First-principles data

triclinic K2AgAuO4 in P-1, #2; PBEsol; mean interatomic distance between gold and its 4 nearest neighbouring atoms 2.006 angstrom